Simulation summary

At the r²SCAN+rVV10 level, Cm2SiAt2 (P-3m1) shows a wavelength (dip in reflectance) of 460 nm and a reflectance (dip in reflectance) of 23 %.
At the r²SCAN level, YVGe (P4/nmm) shows a wavelength (dip in reflectance) of 400 nm and a reflectance (dip in reflectance) of 38 %.